Calculated properties

PBEsol gives NaLi3O4 (P-1) (P-1 order with 56% unlike pairs) (remark: doubtful: the cells may differ in a second way, such as a distortion that only some of them made, so their differences needn't come from the stated change) a ρ of 2.271 g/cc and a mean nearest-neighbour distance of 1.774 Å.